Calculated properties

formula  symmetry  theory  volume [Å³/atom]
Pb2SnTiO6  P4/mmm  DFT-r2SCAN  12.9